formula & symmetry & case & functional & remark & result \\
\hline
the reaction CH3C(CH2)N* + O* → CH3C(CH)N* + OH* on Mo(111) & - & - & RPBE//rev-vdW-DF2 & - & E_a relative to separately adsorbed reactants 0.80 eV \\
Si & Fd-3m, cubic & interstitial Ag atom at an intrinsic stacking fault (ISF) on (111), charge +1, relative to its lowest site in the bulk & PBEsol on rescaled r²SCAN geometries (VASP) & not checked against measurements & E_seg (1.6 Å from the fault midplane, coordinated by 6 Si) -0.217 eV \\
Ge dangling bond (backed by three Ge) with added H near the interface of GeO2 on Ge(001) (model 2) & - & 0.0 Å into the Ge from interface 2 & HISS & one site in one model; a lower structure may be missing; not checked against measurements & energy of the passivation reaction with respect to free H2 molecules, for a Fermi level at the center of the Ge bandgap (negative values exothermic) -0.69 eV \\
He + F system (two neutral atoms in free space) & - & lowest electronic state found & scalar-relativistic r²SCAN & - & E(HOMO) at a distance of 1.2 Å -9.63 eV; E(HOMO) at a distance of 1.3 Å -10.33 eV; E(HOMO) at a distance of 1.4 Å -10.38 eV; E(HOMO) at a distance of 1.5 Å -10.45 eV; E(HOMO) at a distance of 1.6 Å -10.52 eV; E(HOMO) at a distance of 1.8 Å -10.63 eV \\
clean wurtzite ZnO(10-10) surface & - & ligand transfer O* + Hhfac → O-H* + hfac*, which hands hfac to a top Zn atom (originally bonded to 3 O), 1.34 nm² cell & HSE06-D3(BJ)//r²SCAN+rVV10 & not checked against measurements; a higher saddle may lie on the way; a lower path may exist; the saddle covers only a later part of the step; the saddle may be that of another motion & E_a from the initial state of the path 0.07 eV; E_TS relative to the separated reactants -2.17 eV; overall activation barrier (maximum energy increase from any state to a subsequent one) 0.07 eV \\
Ru(dmbd)(CO)3 adsorbed on Ru(10-15) & - & dmbd: 2,3-dimethylbutadiene & RPBE//rev-vdW-DF2 & the same calculation in rev-vdW-DF2 missed its lab check on binding energies & Gibbs free energy change on adsorption (harmonic) at 200 °C and 10 Pa 0.23 eV; Gibbs free energy change on adsorption (harmonic) at 300 °C and 10 Pa 0.58 eV; Gibbs free energy change on adsorption (harmonic) at 400 °C and 10 Pa 0.92 eV \\
gaseous BCl2(dmp) & - & name: dichloro(3-dimethylaminopropyl)borane & ωB97M-V without VV10//ωB97X-D3(BJ) & - & dipole moment 6.03 D \\
OH-terminated amorphous HfO2 (6.7 OH nm⁻²) & - & reaction O-H* + MoO2Cl2 → O-MoO2Cl* + HCl at a full inhibitor layer of (dimethylamino)trimethylsilane (bound by SiMe3(NMe2) + H* → SiC3H9* + C2H7N; 2.5 per nm²), 1.19 nm² cell & rev-vdW-DF2//r²SCAN+rVV10 & not checked against measurements; one patch of a glass that a learned potential made & reaction energy from the separated reactants to the separated products -0.16 eV \\
V2Al5Ge5 & Cmcm, orthorhombic & r2SCAN structure, axes a < c < b & LAK + Boltzmann transport with a constant relaxation time & the same calculation in r2SCAN missed its lab check on Hall coefficients for a constant mean free path; the mean Hall coefficient's sign depends on the scattering that is assumed & ordinary Hall coefficient R_0 at 295 K in a weak field parallel to a (negative for electron-like carriers) 1.23 ×10⁻¹⁰ m³/C; ordinary Hall coefficient for B ∥ b and ω_cτ ≪ 1 at 295 K (R_H < 0 for electrons) 1.10 ×10⁻¹⁰ m³/C; low-field ordinary Hall coefficient R_H at 295 K for B ∥ c 6.38 ×10⁻¹⁰ m³/C; orientation-averaged normal Hall coefficient at 295 K (low field, negative for n-type conduction) 2.90 ×10⁻¹⁰ m³/C \\
β-Ga2O3 & - & O-site H, threefold (two tetrahedral Ga neighbors) O site, charge +1, no free-carrier scattering, 1e20 defects/cm³ & r²SCAN + T-matrix and Boltzmann transport & this method missed its lab check on dopants that give free carriers; the defect's scattering is probably a little low & average rate of phonon scattering by defects at 1.5 THz 0.88 ns⁻¹; average rate of phonon scattering by defects at 2 THz 2.9 ns⁻¹; average rate of phonon scattering by defects at 3 THz 35 ns⁻¹; average rate of phonon scattering by defects at 4 THz 46 ns⁻¹; average rate of phonon scattering by defects at 6 THz 53 ns⁻¹ \\
vitreous Si4O5N2 & - & one NH3 molecule, at one cell's bottleneck, in a ring of 6 Si, 1 N and 5 O atoms, centred 1.67 Å from the nearest atom of the undisturbed glass, closest contact H to O 1.78 Å & transition-state theory on r²SCAN+rVV10 & not checked against measurements; a learned potential made the glass; uncertain by an order of magnitude or more; a real film may be far more permeable & log_10 of the 200 °C dilute-gas permeability through that cell, expressed in mol s⁻¹ m⁻¹ Pa⁻¹ -27.0; log_10 of the 400 °C dilute-gas permeability through that cell, expressed in mol s⁻¹ m⁻¹ Pa⁻¹ -23.6; log_10 of the 900 °C dilute-gas permeability through that cell, expressed in mol s⁻¹ m⁻¹ Pa⁻¹ -20.1 \\
Na2In & C2221, orthorhombic & r2SCAN structure, axes a < c < b & HSE06 + Boltzmann transport with a constant mean free path & not checked against measurements; its Fermi surface is small, so slight doping could change this greatly & transverse ordinary magnetoresistance Δρ/ρ_0 (three-axis mean, B × mean free path = 100 T·nm) 4.4 %; transverse ordinary magnetoresistance Δρ/ρ_0 (three-axis mean, B × mean free path = 1000 T·nm) 220 %; orbital Δρ_∥/ρ_0 averaged over three axes at Bℓ = 100 T·nm 0.66 %; orbital Δρ_∥/ρ_0 averaged over three axes at Bℓ = 1000 T·nm 5.7 % \\
bare W(110) surface & - & MoCl5 adsorbed on a full inhibitor layer of trichloro(propyl)silane (bound by Si(nPr)Cl3 → SiC3H7* + 3 Cl*; 1.3 per nm²), less one molecule per cell,, 1.48 nm² cell & transition-state theory on rev-vdW-DF2//r²SCAN+rVV10 & not checked against measurements; the inhibitors move aside, over an unknown barrier; with estimated vibrations & Arrhenius parameter E_a of molecular desorption at 400 °C 6.08 eV; base-10 logarithm of the rate constant for desorption of the intact molecule in s⁻¹ at 250 °C -39.9; base-10 logarithm of the rate constant for desorption of the intact molecule in s⁻¹ at 400 °C -26.8; base-10 logarithm of the rate constant for desorption of the intact molecule in s⁻¹ at 550 °C -18.6 \\
Co + Xe system (two neutral atoms in free space) & - & lowest electronic state found, relative to the separate atoms & scalar-relativistic LDA & not checked against measurements & pair interaction energy at an interatomic distance of 1.3 Å 39.57 eV; pair interaction energy at an interatomic distance of 1.4 Å 25.23 eV; pair interaction energy at an interatomic distance of 1.5 Å 15.81 eV; pair interaction energy at an interatomic distance of 1.6 Å 9.604 eV; pair interaction energy at an interatomic distance of 1.8 Å 3.072 eV; pair interaction energy at an interatomic distance of 2 Å 0.615 eV \\
amorphous ternary oxide containing indium and gallium in a mole ratio of 3 to 1 & - & O atom (bonded to 4 In; 3.00 Å from the defect) at interstitial H (charge +1; as a hydroxyl; nearest metals In at 2.5 Å, In at 2.7 Å, In at 2.7 Å, Ga at 2.8 Å and Ga at 2.9 Å) & DFT-r2SCAN & not checked against measurements; a learned potential made the glass; includes a lasting rearrangement of the glass; without the cell's charged background, about 0.2 eV higher per unit of positive charge; with the core hole its sign may differ & initial-state ΔBE(O 1s) vs. the O mean in the defect-free film 0.03 eV; defect-induced initial-state shift in the O 1s binding energy of the same atom -0.21 eV \\
gaseous HfCpBr2 & - & name: dibromo(cyclopentadienyl)hafnium & PBE0-D3(BJ)//ωB97X-D3(BJ) & not checked against measurements; a ground state's spin is unsure & adiabatic electron affinity 0.77 eV; vertical photodetachment energy of the anion 0.92 eV \\